At the HSE06-D3(BJ)//r²SCAN+rVV10 level, the reaction Hf(tfac)2* + Htfac(g) → Hf(tfac)3* + H* (on O) (tfac = trifluoroacetylacetonate) at a top Hf atom (originally bonded to 5 O) on bare amorphous HfO2 surface (1.19 nm^2 surface supercell) (remark: not checked against measurements; a state may be metastable; crowded by its periodic images; one patch of a glass that a learned potential made) shows a reaction energy ΔE for taking up the ligand of -0.75 eV.
At the ωB97M-V//r²SCAN+rVV10 level, the reaction Al(C2H5)2* + F* + Zn(C2H5)2(g) → Al(C2H5)3* + ZnF(C2H5)(g) at the added Al atom (originally bonded to 5 F) on α-AlF3(01-12) decorated with a single added AlF3 unit (1.92 nm^2 surface supercell) (remark: not checked against measurements; a state may be metastable) shows a reaction energy ΔE for taking up the ligand of 1.69 eV.
At the RPBE//r²SCAN+rVV10 level, the reaction Zr* + CO(g) → Zr(CO)* at a top Zr atom (originally bonded to 6 F) on ZrF4 (β polymorph), (-111) surface (1.80 nm^2 surface supercell) (remark: not checked against measurements) shows a reaction energy ΔE for taking up the ligand of 0.19 eV.
According to RPBE//r²SCAN+rVV10, the reaction In* + F* + Hhfac(g) → In(hfac)* + HF(g) at a top In atom (originally bonded to 3 O and 3 F) on fluorinated In2O3(111) surface of the bixbyite phase at a F coverage of 3.4 nm⁻² (1.78 nm^2 surface supercell) (remark: not checked against measurements; a state may be metastable) has a reaction energy ΔE for taking up the ligand of 1.30 eV.
At the HSE06-D3(BJ)//r²SCAN+rVV10 level, the reaction Hf* + F* + Hhfac(g) → Hf(hfac)* + HF(g) at the added Hf atom (originally bonded to 6 F) on HfF4(100) plus one HfF4 unit (1.52 nm^2 surface supercell) (remark: not checked against measurements) shows a reaction energy ΔE for taking up the ligand of -0.65 eV.
At the HSE06-D3(BJ)//r²SCAN+rVV10 level, the reaction Ga* + F* + SiCl4(g) → GaCl* + SiFCl3(g) at a top Ga atom (originally bonded to 6 F) on GaF3(01-12) at its sixfold site (2.01 nm² cell) (remark: not checked against measurements) shows a reaction energy ΔE for taking up the ligand of -0.75 eV.
According to HSE06-D3(BJ)//r²SCAN+rVV10, the reaction Hf(OCH3)3* + F* + Si(CH3)3(OCH3)(g) → Hf(OCH3)4* + SiF(CH3)3(g) at a top Hf atom (originally bonded to already come out onto the surface, 6.3 Å from its site, and has 6 F) on fluorinated (-111)-oriented slab of monoclinic HfO2 with 18.3 × 10¹⁴ fluorine atoms per cm² (reconstructed surface, 1.31 nm² cell) (remark: not checked against measurements; includes a rearrangement of the surface; the surface has many rebuilt forms, and lower ones may exist; the surface is metastable, as it has a lower form) has a reaction energy ΔE for taking up the ligand of -0.32 eV.
At the rev-vdW-DF2//r²SCAN+rVV10 level, the reaction ZrH* + F* + SiH4(g) → ZrH2* + SiH3F(g) at a top Zr atom (originally bonded to 6 F) on ZrF4 (β polymorph), (100) surface (1.54 nm^2 surface supercell) (remark: not checked against measurements) shows a reaction energy ΔE for taking up the ligand of 1.00 eV.
At the RPBE//r²SCAN+rVV10 level, the reaction Al* + F* + Ga(NMe2)3(g) → Al(NMe2)* + GaF(NMe2)2(g) at a top Al atom (originally bonded to 3 F and 3 O) on fluorinated α-Al2O3(0001) with 10.2 F/nm² (reconstructed surface, 1.37 nm² cell) (remark: not checked against measurements; the starting site has a lower form; the surface has many rebuilt forms, and lower ones may exist) shows a reaction energy ΔE for taking up the ligand of -0.41 eV.
According to rev-vdW-DF2//r²SCAN+rVV10, the reaction ZnBr* + F* + HBr(g) → ZnBr2* + HF(g) at a top Zn atom (originally bonded to 4 F and 1 O) on fluorinated wurtzite ZnO (10-10) surface with an F coverage of 11.9 nm⁻² (1.34 nm^2 surface supercell) (remark: not checked against measurements; a state may be metastable; the surface is metastable, as it has a lower form) has a reaction energy ΔE for taking up the ligand of -0.52 eV.
According to r²SCAN+rVV10, the reaction La(py)* + pyridine(g) → La(py)2* (py = pyridine) at a top La atom (originally bonded to 9 F) on LaF3(0001) surface (1.33 nm^2 surface supercell) (remark: not checked against measurements; a state may be metastable) has a reaction energy ΔE for taking up the ligand of 0.04 eV.
At the rev-vdW-DF2//r²SCAN+rVV10 level, the reaction Ti* + Hhfac(g) → Ti(hfac)* + H* (on O) at a top Ti atom (originally bonded to 5 O) on bare anatase TiO2(101) (1.55 nm² cell) (remark: not checked against measurements) shows a reaction energy ΔE for taking up the ligand of -1.14 eV.
According to r²SCAN+rVV10, the reaction Al(NMe2)2* + F* + Ga(NMe2)3(g) → Al(NMe2)3* + GaF(NMe2)2(g) at a top Al atom (originally bonded to 4 F and 2 O) on amorphous AlOF (in a rebuilt form of the surface, 1.39 nm² cell) (remark: not checked against measurements; a state may be metastable; one site of one small amorphous model) has a reaction energy ΔE for taking up the ligand of 2.38 eV.
According to rev-vdW-DF2//r²SCAN+rVV10, the reaction Sn(hfac)* + F* + Hhfac(g) → Sn(hfac)2* + HF(g) at a top Sn atom (originally bonded to 6 F) on SnF4(001) surface (1.65 nm^2 surface supercell) (remark: not checked against measurements) has a reaction energy ΔE for taking up the ligand of 0.05 eV.
At the RPBE//r²SCAN+rVV10 level, the reaction Y* + F* + Hacac(g) → Y(acac)* + HF(g) at a top Y atom (originally bonded to 3 O and 3 F) on fluorinated bixbyite Y2O3(111), with 3.1 F per nm² (1.94 nm² cell) (remark: not checked against measurements; a state may be metastable) shows a reaction energy ΔE for taking up the ligand of 1.02 eV.
According to ωB97M-V//r²SCAN+rVV10, the reaction Ga(CH3)2* + F* + Al(CH3)3(g) → Ga(CH3)3* + AlF(CH3)2(g) at a top Ga atom (originally bonded to 3 F and 2 O) on surface-fluorinated β-Ga2O3(010), 11.6 F nm⁻² (1.37 nm^2 surface supercell) (remark: not checked against measurements; a state may be metastable; the surface is metastable, as it has a lower form) has a reaction energy ΔE for taking up the ligand of -0.16 eV.